Relaxed structures from a DFT study of a free-standing 0.21 nm thick (100) film of W2N (I41/amd); 1 atomic layer

They can include metastable forms, forms that only their symmetry keeps from distorting, and reference structures, such as a clean host or a free molecule. Many lattices were held, and may come from another functional.

A film (2 N and 4 W atoms), relaxed in PBEsol:
6
Lattice="4.2964 0 0 0 7.8595 0 0 0 15" pbc="T T F"
W 4.281 5.612 7.189
W 4.284 1.838 7.433
N 0.012 7.671 7.424
W 2.171 0.133 7.495
N 2.147 2.16 7.504
W 2.174 4.22 7.739

A film (2 N and 4 W atoms), relaxed in PBEsol:
6
Lattice="4.2964 0 0 0 7.8595 0 0 0 15" pbc="T T F"
W 2.148 0.113 7.5
W 0 1.851 7.5
N 2.148 2.133 7.5
W 2.148 4.203 7.5
W 0 5.621 7.5
N 0 7.692 7.5

A film (2 N and 4 W atoms), relaxed in r2SCAN:
6
Lattice="4.2964 0 0 0 7.8595 0 0 0 15" pbc="T T F"
W 4.286 5.601 7.173
W 4.286 1.854 7.436
N 0.015 7.68 7.428
W 2.17 0.118 7.492
N 2.143 2.151 7.5
W 2.169 4.23 7.755

A film (2 N and 4 W atoms), relaxed in r2SCAN:
6
Lattice="4.2964 0 0 0 7.8595 0 0 0 15" pbc="T T F"
W 0.003 5.665 7.247
N 0.008 7.713 7.436
W 2.156 0.045 7.478
W 0.003 1.927 7.45
N 2.15 2.118 7.492
W 2.155 4.166 7.681
